First-principles data

## amorphous multicomponent oxide with In, Ga and Zn cations in a mole ratio of 3:1:1, H on metal at an O vacancy holding two H (charge +2)
DFT-r2SCAN results
remark: such values missed their lab check, which had only other elements; a learned potential made the glass
size of the quadrupole coupling C_Q of ²H (mean over 4 sites): 0.054 MHz
size of the quadrupole coupling C_Q of ²H (lowest of 4 sites): 0.038 MHz
size of the quadrupole coupling C_Q of ²H (highest of 4 sites): 0.060 MHz
scatter (1σ) of the size of the quadrupole coupling C_Q of ²H (over 4 sites): 0.010 MHz

## amorphous Ga-Zn-O with Ga:Zn = 5:1, H on metal at an O vacancy holding two H (charge 0)
LAK on r2SCAN geometries results
remark: such values missed their lab check, which had only other elements; a learned potential made the glass
size of the quadrupole coupling C_Q of ²H (mean over 4 sites): 0.083 MHz
size of the quadrupole coupling C_Q of ²H (lowest of 4 sites): 0.071 MHz
size of the quadrupole coupling C_Q of ²H (highest of 4 sites): 0.094 MHz
scatter (1σ) of the size of the quadrupole coupling C_Q of ²H (over 4 sites): 0.012 MHz